{"formula": "ZrAl", "sg": "Cmcm, no. 63", "case": "0.2 at.% excess Zr", "xc": "r2SCAN + transition-state theory with r2SCAN vibrations", "remark": "this method missed its lab check on diffusion in compounds; a lower path may exist", "activation energy for net-transport (not tracer) diffusion of Zr along the a axis at 300 °C [eV]": 2.98, "log₁₀ of the a-axis Zr diffusivity for net mass transport (not the tracer diffusivity) in cm²/s at 100 °C": -44.4, "log₁₀ of the a-axis Zr diffusivity for net mass transport (not the tracer diffusivity) in cm²/s at 300 °C": -30.3, "log₁₀ of the a-axis Zr diffusivity for net mass transport (not the tracer diffusivity) in cm²/s at 400 °C": -26.4, "pre-exponential term D0 of Zr diffusion along [100] (net transport, not tracer) [cm²/s]": 8e-05, "activation volume ΔV* of the net-transport diffusion coefficient of Zr along a (not the tracer coefficient) [atomic volumes]": 0.61}